Computed values

HSE06+D3 gives BS (#42) a computed minimum vertical band gap of 4.350 eV.
DFT (r2SCAN) predicts that HfSn3O8 (P2) (at 12 GPa) has a computed minimum vertical band gap of 3.625 eV.
hybrid DFT (HSE06) predicts that Ag2Sc2Te3Se (#7) has a computed minimum vertical band gap of 2.577 eV.
hybrid DFT (HSE06) gives the cadmium mercury selenide Cd3HgSe4 (#160) a computed minimum vertical band gap of 0.912 eV.
hybrid DFT (HSE06) gives Ge2Sn4Se5Te (#156) ([1-100]–[11-20] shear strain: +4.5%) a computed minimum vertical band gap of 0.335 eV.
hybrid DFT (HSE06) predicts that Mg5BeS3Se3 (#156) has a computed minimum vertical band gap of 3.862 eV.
rSCAN gives TlC4O2F2 (P-1) a computed minimum vertical band gap of 3.264 eV.
hybrid DFT (HSE06) gives the rubidium potassium hafnium chloride RbKHfCl6 (#82) a computed minimum vertical band gap of 5.662 eV.
hybrid DFT (HSE06) predicts that NaPtO6I (P312) has a computed minimum vertical band gap of 3.729 eV.
DD-RSH-CAM gives the aluminum tin selenide Al2SnSe (#122) (4 GPa) a computed minimum vertical band gap of 1.719 eV.
DFT (r2SCAN) predicts that KAlSe2 (I4/mcm) (+2.4% biaxial strain in the (001) plane) has a computed minimum vertical band gap of 3.618 eV.
GW (G₀W₀@HSE06) predicts that SrGaSiH (#156) ((10-10)-plane biaxial strain: -2.4%) has a computed minimum vertical band gap of 1.740 eV.
hybrid DFT (HSE06) predicts that the francium potassium bromide Fr3KBr4 (#65) has a computed minimum vertical band gap of 4.971 eV.
HSEsol predicts that ZrTi2GeO8 (#8) (2.5 GPa) has a computed minimum vertical band gap of 4.484 eV.
HSE06+D3 predicts that CHF3 (#173) (3 GPa) has a computed minimum vertical band gap of 12.12 eV.
B3LYP gives the magnesium gold fluoride MgAu2F12 (#115) a computed minimum vertical band gap of 3.542 eV.